Al2PbBr6 [#146]
functional: HSEsol
calculated band gap: 3.20 eV

Ti4O5 [#87]
functional: HISS
calculated band gap: 0.00 eV

VZn5 [P2/m], on the lattice of ZrZn5
functional: HSE06
calculated band gap: 0.00 eV

Hf2TiRu3Al6 [#44]
functional: PBE0
remark: doubtful
calculated band gap: 1.25 eV

Al2BP3 [#156], +1% uniaxial strain along [0001]
functional: DD-RSH-CAM
calculated band gap: 1.73 eV

RbLiHfF6 [P312]
functional: DD-r2SCANH+SOC
calculated band gap: 13.45 eV

HfNiP [#187], +1.2% biaxial strain in the (0001) plane
functional: HSE06
calculated band gap: 0.00 eV

Mg4PdAg2 [R-3m]
functional: r²SCAN
calculated band gap: 0.00 eV

Cd2CoSn [#194]
functional: LDA
calculated band gap: 0.00 eV

ordered Mg0.75Zn0.25O [#123], -1.5% uniaxial strain along [100]
functional: LDA
calculated band gap: 2.79 eV

TaZr3C4 [#221], on the lattice of TaTi3C4
functional: r2SCAN+SOC
calculated band gap: 0.00 eV

CN [Pnnm], -1% uniaxial strain along [010]
functional: B3LYP
calculated band gap: 5.79 eV